{"compound": "Mn₃SSe₂", "space_group": "C2/m", "system": "+3% (010) biaxial strain", "method": "GGA-PBEsol", "largest on-site spin moment [μ_B]": 4.119, "strain energy per atom [meV per atom]": 12.94, "mean in-plane stress (negative in compression) [GPa]": 3.904}
{"compound": "Ta₂Cr₂TiC₅", "space_group": "I4/mmm", "method": "SevenNet-l3i5 (machine-learned potential)", "shear modulus (VRH average) [GPa]": 148.2, "Hill-averaged Young's modulus [GPa]": 374.7, "elastic stiffness coefficient c11 [GPa]": 470.2, "elastic stiffness coefficient c12 [GPa]": 235.2, "elastic stiffness coefficient c13 [GPa]": 92.61, "elastic stiffness coefficient c33 [GPa]": 602.7}
{"compound": "Ba2BiNbO6", "space_group": "P4/mmm", "system": "at 10 GPa", "method": "GGA-PBEsol", "mean atomic volume [Å^3/atom]": 14.5}
{"compound": "Hf₂Si₃C₅", "space_group": "R3m", "system": "+3% (0001) biaxial strain", "method": "SCAN", "harmonic average of the effective mass of holes over crystal directions [m_e]": 0.750}